Calculated properties

GGA-PBEsol predicts that Ir₄NiSi₂ (space group R3̄m, no. 166) (+4.5% biaxial strain in the (0001) plane) has a cell volume per atom of 14.2 Å³/atom.
HSE gives MgSn₄Se₅ (space group R3̄m, no. 166) (-0.5% biaxial strain in the (0001) plane) a cell volume per atom of 25.9 Å³/atom.
HSE03+SOC gives BaZnGa₂Al (space group I4̄m2, no. 119) (-2% uniaxial strain along [001]) a theoretical electronic band gap of 0.00 eV.
r²SCAN gives Co₂PtNiAl₂ (space group P4mm, no. 99) an E_f of -0.39 eV/atom.
HSE predicts that Na₄Au₂PBi (space group Amm2, no. 38) has an E_f of -0.45 eV/atom.
HSE predicts that Fr₂BaSrF₆ (space group Fm3̄m, no. 225) (-2% biaxial strain in the (111) plane) (remark: doubtful: the cell may not be fully relaxed) has a lowest zone-center optical phonon frequency (negative if imaginary) of -66.88 1/cm.
PET-MAD-S 1.6 (machine-learned potential) gives RbZn₅ (space group P6/mmm, no. 191) a lowest zone-center optical phonon frequency (negative if imaginary) of 59.07 1/cm.
PBE0 gives NaO (space group P63/mmc) a theoretical electronic band gap of 4.63 eV.